r²SCAN ΔSCF on r²SCAN+rVV10 geometries gives a surface W atom (bonded to 10 W, and to F of the adsorbate; 0.1 Å above the adsorbate-free surface's top heavy atom; one of 5 alike) beside reacted ClF3 (split into Cl (on W) and 3 × F (on W)) on pristine tungsten (110) substrate (θ = 0.88 nm⁻²) (remark: its lab check passed, but had no case like this; other products may be lower) a core-level W 4f7/2 binding energy (from the Fermi level, calibrated to one measured line) of 31.37 eV, a core-level W 4f7/2 binding-energy shift (relative to the substrate's own line) of -0.02 eV, an initial-state part of the W 4f7/2 shift (relative to the substrate's own line) of 0.19 eV and a final-state (screening) part of the W 4f7/2 shift (relative to the substrate's own line) of -0.21 eV.